formula	system	theory	remark	preferred charge state in the p-type limit (Fermi level at the Al0.25Ga0.75N VBM) [e]	most stable defect charge when the Fermi energy is at the bottom of the Al0.25Ga0.75N conduction band [e]
interstitial H near the Al2O3/Al0.25Ga0.75N(0001) interface	5.0 Å into the Al0.25Ga0.75N from interface 2, the N face, (000-1), of Al0.25Ga0.75N against Al2O3, bonded to 1 N at charge +1, bonded to 2 Al + 1 Ga at charge -1	r2SCAN meta-GGA	one site in one model; shallow levels aren't counted	1	-1